First-principles data

1. a single Ru adatom at an A step (with a square microfacet), with Mn in every third site of its edge, of Ru(0001): r²SCAN+rVV10 (remark: this method missed its lab check on barriers; the program warned about an electronic state; the added element's arrangement is assumed) step-edge exchange barrier for downward transport, referenced to the adatom at the upper edge 0.433 eV, ES barrier for descent by exchange, E_saddle(step) − E_saddle(terrace) 0.115 eV